{"formula": "Y4PdAg2Ga(0001) surface", "sg": "R-3m", "case": "top layer a half layer of Pd, then Y", "xc": "r²SCAN", "work function [eV]": 2.93}
{"formula": "ZnZrNb2O8", "sg": "P2", "case": "oxygen vacancy (V_O), site 2e at 0.28 0.8 0.81", "xc": "r2SCAN with HSE06 band edges", "remark": "further charges may be stable", "number of unpaired electrons in the +2 charge state": 0.00, "number of unpaired electrons in the +1 charge state": 1, "number of unpaired electrons in the 0 charge state": 0.00}
{"formula": "chalcopyrite CdSnP2", "sg": "I-42d", "case": "samarium atom occupying a cadmium lattice site (Sm_Cd)", "xc": "HSE06", "remark": "further charges may be stable; 4f levels left out", "(+1/0) charge transition level above the VBM [eV]": 1.20, "(+1/0) charge transition level below the CBM [eV]": 0.00}
{"formula": "MgNb3O8(40-1) surface", "sg": "Cm", "case": "top layer 0.5 O (out of 2 O), then O, from the bulk band edges", "xc": "r²SCAN", "E_vac − E_CBM [eV]": 4.17}
{"formula": "orthorhombic Sr2ScGaO5", "case": "nitrogen atom occupying an oxygen lattice site (N_O), site 4b at 0.25 0.66 0.34", "xc": "r2SCAN with HSE06 band edges", "number of unpaired electrons in the +2 charge state": 1, "number of unpaired electrons in the +1 charge state": 0.00, "number of unpaired electrons in the 0 charge state": 1, "number of unpaired electrons in the -1 charge state": 0.00}
{"formula": "baddeleyite (ZrO2)", "case": "carbon-nitrogen pair (C_O–N_O)", "xc": "HSE06", "remark": "C_O–N_O(+7) may not be converged; a level of C_O–N_O may be missing", "metastable (+7/+6) charge transition level above the VBM [eV]": 1.30, "metastable (+7/+6) charge transition level below the CBM [eV]": 3.90}
{"formula": "InGa3Sb4", "sg": "P-43m", "case": "neutral indium vacancy (V_In), In-rich", "xc": "r2SCAN+rVV10", "formation energy before geometry optimization [eV]": 3.00}
{"formula": "Ba10Cu5O17(011) surface", "sg": "P-1", "case": "top layer Ba5O5, then Cu5O7", "xc": "r²SCAN", "work function [eV]": 2.33}